cubic MgCr2O4 (magnesium chromite) (Fd-3m, cubic); DFT-PBEsol (remark: not the ground state); largest local magnetic moment (spin contribution): 2.835 μ_B; vs experiment: ordered moment = 2.63 μB (for Cr, 4.2 K)
Be1 Fe1 Ni1 Si1, film, in (110) orientation,, ~8 Å thick, outermost Be replaced by Zn; DFT-PBE (remark: doubtful); largest local magnetic moment (spin contribution): 1.075 μ_B